EuCu₂Ga₃ (space group P6/mmm) | r²SCAN | Eu 5d electron count per atom (filled states) 1.9 | band center ε_5d − EF of occupied Eu states -3.05 eV | Eu 4f electron count per atom (filled states) 6.8 | band center ε_4f − EF of occupied Eu states -0.34 eV | Cu 3d electron count per atom (filled states) 9.7 | band center ε_3d − EF of occupied Cu states -3.53 eV
KInAl₂Cl₈ (space group R3̄) | r2SCAN+rVV10 | Cl 3p electron count per atom (filled states) 5.5 | barycentre of the filled part of the Cl 3p band referenced to the valence band edge Ev -2.10 eV
Li₄Ba₂GeSi (space group Pmm2) | r²SCAN | Ba 5p electron count per atom (filled states) 6.0 | band center ε_5p − EF of occupied Ba states -14.24 eV | Ge 4s electron count per atom (filled states) 1.6 | band center ε_4s − EF of occupied Ge states -7.59 eV | Ge 4p electron count per atom (filled states) 4.4 | band center ε_4p − EF of occupied Ge states -1.31 eV
Mg₃Pd₃In₂ (space group Immm) | r²SCAN | Pd 4d electron count per atom (filled states) 9.6 | band center ε_4d − EF of occupied Pd states -3.38 eV | In 5s electron count per atom (filled states) 1.2 | band center ε_5s − EF of occupied In states -5.55 eV | In 5p electron count per atom (filled states) 2.2 | band center ε_5p − EF of occupied In states -3.36 eV
InNb₃O₉ (space group P2₁) | r²SCAN | In 5s electron count per atom (filled states) 0.5 | barycentre of the filled part of the In 5s band referenced to the valence band edge Ev -4.66 eV | In 5p electron count per atom (filled states) 0.7 | barycentre of the filled part of the In 5p band referenced to the valence band edge Ev -3.18 eV | Nb 4d electron count per atom (filled states) 2.5 | barycentre of the filled part of the Nb 4d band referenced to the valence band edge Ev -3.32 eV
La₈SiAs₅ (space group I4̄) | r2SCAN+rVV10 | La 5d electron count per atom (filled states) 2.1 | La 4f electron count per atom (filled states) 0.2 | band center ε_4f − EF of occupied La states -1.83 eV | Si 3p electron count per atom (filled states) 2.9 | band center ε_3p − EF of occupied Si states -1.59 eV | As 4s electron count per atom (filled states) 1.5
LaYPS (space group R3m) | r²SCAN | S 3p electron count per atom (filled states) 4.7 | band center ε_3p − EF of occupied S states -4.74 eV
Mn₃Sn₂Se₂ (space group R3̄m) | r²SCAN | Se 4p electron count per atom (filled states) 4.6 | band center ε_4p − EF of occupied Se states -4.14 eV
C₁₂H₁₆NiS₈ (space group P1) | r2SCAN+rVV10 | Ni 3d electron count per atom (filled states) 8.7 | barycentre of the filled part of the Ni 3d band referenced to the valence band edge Ev -2.25 eV | C 2p electron count per atom (filled states) 3.2 | H 1s electron count per atom (filled states) 0.6 | barycentre of the filled part of the H 1s band referenced to the valence band edge Ev -5.91 eV | S 3p electron count per atom (filled states) 4.1
Ba₅Co₅O₁₃F (space group Cc) | r2SCAN+U | Ba 5p electron count per atom (filled states) 5.9 | barycentre of the filled part of the Ba 5p band referenced to the valence band edge Ev -11.01 eV | Co 3d electron count per atom (filled states) 6.8 | barycentre of the filled part of the Co 3d band referenced to the valence band edge Ev -4.48 eV | O 2p electron count per atom (filled states) 5.2 | barycentre of the filled part of the O 2p band referenced to the valence band edge Ev -2.52 eV
Y₂Cu₃Zn₂ (space group C2/m) | r²SCAN | Y 4d electron count per atom (filled states) 2.5 | band center ε_4d − EF of occupied Y states -1.98 eV | Cu 3d electron count per atom (filled states) 9.7 | band center ε_3d − EF of occupied Cu states -3.07 eV | Zn 3d electron count per atom (filled states) 9.9 | band center ε_3d − EF of occupied Zn states -7.37 eV
Na₃InPu₃Se₈ (space group R3̄m) | r2SCAN+rVV10 | In 5s electron count per atom (filled states) 0.9 | band center ε_5s − EF of occupied In states -5.94 eV | In 5p electron count per atom (filled states) 1.6 | Pu 6d electron count per atom (filled states) 2.1 | Pu 5f electron count per atom (filled states) 5.2 | band center ε_5f − EF of occupied Pu states -1.28 eV